| Compound | System | Method | Remark | Polarization reversal barrier [meV per formula unit] |
|---|---|---|---|---|
| polar orthorhombic (Pca21) HfO$_2$ with Dy on 12.5% of the cation sites and compensating vacancies on 3.12% of the O sites | fully relaxed, one Hf$_{28}$Dy$_4$O$_{62}$ SQS, lowest unconstrained polarization switching pathway found for 32 f.u. | r2SCAN | not checked against measurements | 38.0 |